compound & space group & system & theory & remark & result \\
\hline
CH$_{3}$* on Al-terminated D0₂₃ (tI16) ZrAl$_{3}$(110) & - & - & RPBE//rev-vdW-DF2 & the same calculation in rev-vdW-DF2 missed its lab check & E$_{ads}$ (negative if bound) -1.84 eV; formation energy relative to CH$_{4}$(g) and H$_{2}$(g) 0.53 eV \\
gas-phase dissociative electron attachment e⁻ + Ti(vinyl)(NMe2)3 → Ti(vinyl)(NMe2)2⁻ (rearranged) + NMe2 & - & - & ωB97M-V//ωB97X-D3(BJ) & not checked against measurements & thermodynamic threshold energy at 0 K 3.01 eV \\
MgF2(110) & - & ligand transfer F* + SiCl(CH3)3 → Cl* + SiF(CH3)3, which hands Cl to a top Mg atom (originally bonded to 5 F), 1.58 nm² cell & r²SCAN+rVV10 & - & r(Cl-Mg) at the TS, bond formed 2.46 Å; r(Si-F) at the TS, bond formed 2.18 Å; interatomic Si-Cl distance in the activated complex (bond cleaved by the reaction) 2.40 Å; lower bound on the imaginary-mode wavenumber of the transition state 124 cm-1 \\
Al(acac)(CH$_{3}$)$_{2}$* → Al(CH$_{3}$)$_{2}$* + acac* on Ni(111) & - & acac: acetylacetonate & RPBE//rev-vdW-DF2 & DFT didn't follow the whole path & E$_{TS}$ − E(gas-phase reactant) 1.99 eV \\
α-aluminum oxide & R$\bar{3}$c, no. 167 & Mg$_{\mathrm{Al}}$-Cu$_{\mathrm{i}}$ associate, lowest-energy configuration for each charge state & DD-r²SCAN & not checked against measurements & lowest principal elastic dipole moment at charge 0 (positive sign: defect expands the lattice) 18.8 eV; median of the three elastic dipole tensor eigenvalues for the defect with charge 0 (positive when the crystal tends to expand) 18.8 eV; largest eigenvalue of the defect force-dipole tensor at charge 0 (positive when the defect expands the lattice) 29.0 eV \\
breakdown of Hf(HF)(NH)F3 already adsorbed on Hf/N-terminated HfN(100) into Hf(NH)F3* and HF* & - & - & harmonic transition-state theory on rev-vdW-DF2 & this method missed its lab check on barriers; freeing the products takes more than this barrier; a reactant or product has no intact minimum & decadic logarithm of the forward rate coefficient in s⁻¹ at 200 °C 8.8; decadic logarithm of the forward rate coefficient in s⁻¹ at 300 °C 9.6; decadic logarithm of the forward rate coefficient in s⁻¹ at 400 °C 10.1 \\
baddeleyite (zirconium dioxide) & - & S$_{\mathrm{O}}$ defect, charge -1, spin 1/2, on the O site with 3 Zr at a mean 2.09 Å, about C1 symmetry, nucleus: Zr with 6 O at 2.15 to 2.29 Å and 1 S at 2.42 Å, with the most spin & hybrid DFT (HSE06) & hardly checked against measurements for such a metal; much of the isotropic part may be the PAW potential's error; the isotropic part is numerically unsure by about 3 MHz; the orbital term is left out, and may be large; the isotropic part lacks core polarization & ⁹¹Zr isotropic hyperfine coupling constant 58.0 MHz \\
cassiterite (stannic oxide) & - & Cu$_{\mathrm{Sn}}$ defect, μ$_{tot}$(q = 0) = 3 μB, μ$_{tot}$(q = -1) = 2 μB & HISS & the spin is unsure & generalised configuration coordinate offset ΔQ between the 0 and -1 charge states 2.90 amu^½ Å; maximum ionic displacement between the 0 and -1 charge states 0.16 Å \\
rock-salt ZrN & Fm-3m & Sn migration by the vacancy mechanism, path: the lowest for long-range travel, on Zr's site, paired with a vacancy of Zr & DFT (PBEsol) & a rival form or path lies close; not checked against measurements & activation volume for migration (positive when the barrier increases with pressure) 10.2 Å3; lowest slope of migration energy vs. tensile biaxial strain in the (001) plane among hop orientations -325 meV/%; strain derivative of the migration barrier for biaxial strain in the (001) plane (tensile positive), maximum over orientations -252 meV/%; minimum strain derivative of the migration barrier over orientations, uniaxial stress along [100] (tensile strain positive) -136 meV/%; upper limit over orientations of the slope of hopping barrier versus tensile strain, uniaxial loading along [100] -75 meV/% \\
a 6-atom Cu cluster on bare RuO2(110) & - & lowest form found, unreacted with the surface & r²SCAN+rVV10 & this method missed its lab check; the slab's magnetism may be an artefact & island binding energy per atom with respect to well-separated adatoms (> 0 if bound) 0.81 eV; dissociation energy for loss of one atom as an isolated adatom 0.67 eV \\
NH$_{2}$/NH-terminated a-Si$_{3}$N$_{4}$ (4.3 NH$_{2}$ nm⁻², 4.3 NH nm⁻²) & - & etch step (*N)2(*NH)Si(NH2) + HF(g) → (*N)(*NH)SiF(NH2) + *NH (HF breaking the Si-N back bond (to *N)), surface Si with pre-reaction bonds to N of 1.71, 1.71, 1.81 and 1.85 Å, of which the 1.85 Å one breaks, lateral cell area 1.16 nm² & RPBE//r²SCAN+rVV10 & not checked against measurements; its edge-sharing tetrahedra may be unusually reactive; one patch of a glass that a learned potential made; one site of one small amorphous model; the surface is metastable, as it has a lower form & reaction energy from separated reactants to product -1.75 eV \\
the reactant complex of the gas-phase abstraction Rh(MeCp)(chd) + NH2 → Rh(cyclo[CH2CHCHCHCHCH])(MeCp) + NH3 & - & doublet; chd: 1,3-cyclohexadiene & PBE0-D3(BJ)//ωB97X-D3(BJ) & not checked against measurements & enthalpy minus the summed enthalpies of the isolated reactants, all at 298 K -84.2 kJ/mol \\
aluminum nitride & - & B$_{\mathrm{Al}}$-Y$_{\mathrm{Al}}$ associate, charge 0, Cs symmetry, local vibrational mode: the highest of 3, mainly a stretch of N-B & DFT (r2SCAN) & - & ω$_{harm}$ 1061 cm-1; harmonic LVM frequency for ¹⁰B instead of ¹¹B at the defect B site 1093 cm-1; mode wavenumber in the harmonic approximation (one N 1.47 Å from the defect's B labelled as ¹⁵N rather than ¹⁴N) 1051 cm-1 \\
amorphous Ga-Zn mixed oxide with a molar Ga-to-Zn ratio of 1:5 & - & O atom (neighbours Ga at 1.89 Å (which has 4 O), Zn at 1.92 Å (3 O), Zn at 2.06 Å (4 O), Zn at 2.29 Å (4 O); 2.72 Å from the defect) at an O vacancy (charge +2; the missing O was bonded to 1 Ga and 3 Zn; nearest metals Zn at 2.0 Å, Zn at 2.4 Å, Zn at 2.6 Å, Ga at 2.6 Å and Zn at 3.0 Å), 1 eV broadening applied, energy calibrant: measured ZnO peak & r²SCAN with half a core hole & such values missed their lab check; a learned potential made the glass & rising-edge energy at 0.25 Mb in the O K-edge absorption spectrum 532.04 eV; O K-edge absorption centroid position in the 528–548 eV window 538.59 eV; energy of the 1st of 3 peaks in the oxygen K-edge X-ray absorption spectrum 534.8 eV; hν at the 2nd of 3 O K-edge absorption maxima 537.3 eV; photon energy at the 3rd of 3 O K-edge absorption maxima 543.1 eV \\
ligand-exchange intermediate for CuCl(g) + Ga(CH$_{3}$)$_{3}$(g) → Cu(CH$_{3}$)(g) + Ga(CH$_{3}$)$_{2}$Cl(g) & - & on the singlet surface, new bonds made with the old ones still present & ωB97X-D3(BJ) & - & copper–chlorine distance for the bond that the reaction cleaves 2.19 Å; Mayer bond order (MBO) of the Cu–Cl bond cleaved during the reaction 0.67; gallium–carbon distance for the bond that the reaction cleaves 2.41 Å; Mayer bond order (MBO) of the Ga–C bond cleaved during the reaction 0.34; separation of the copper and carbon atoms between which the reaction forms a bond 1.98 Å; MBO(Cu–C) for the bond formed during the reaction 0.76 \\
F-doped 2H-WSe$_{2}$ (P63/mmc) with 2.08% of Se sites substituted (6.7×10²⁰ cm⁻³) & - & bulk layered, fixed cell of the undoped crystal (r2SCAN+rVV10), periodic neutral dopants, mirror-only m site, SOC excluded & r²SCAN on r²SCAN+rVV10 geometries & not checked against measurements; another form is close in energy, and other methods may prefer it; one dopant per cell can't show mixed charge states & free carriers per dopant in the host bands 0.00 \\